{"formula": "interstitial H in amorphous In-Si oxide (In:Si = 14:1)", "case": "mean over sites", "xc": "DFT-HSE06", "remark": "a learned potential made the glass; not checked against measurements; some of its traps are shallow in r2SCAN, and may ionise in a larger cell", "total energy of the O–H configuration with two electrons trapped nearby minus that of the hydride, both at charge -1 [eV]": -0.47}
{"formula": "interstitial H in amorphous In-Sn-O with an In/Sn atomic ratio of 1/1", "case": "mean over sites", "xc": "HISS", "remark": "a learned potential made the glass; not checked against measurements; some of its traps are shallow in r2SCAN, and may ionise in a larger cell", "total energy of the O–H configuration with two electrons trapped nearby minus that of the hydride, both at charge -1 [eV]": -1.01}